Calculations on a surface Hf atom (bonded to 6 O, and to Cl of the adsorbate; 1.6 Å below the adsorbate-free surface's top heavy atom) beside intact adsorbed MoO2Cl2 on monoclinic HfO2(-111) hydroxylated to 2.3 bridged and 2.3 terminal OH groups/nm² (coverage 0.76 per nm²) with PBEsol ΔSCF on r²SCAN+rVV10 geometries (remark: its lab check passed, but had no case like this; its calibration, in a metal, may not carry over; less sure for a transition metal in a compound) yield a Hf 4f7/2 binding energy (referenced to the vacuum level of the adsorbate-free surface, calibrated to one measured line) of 21.13 eV.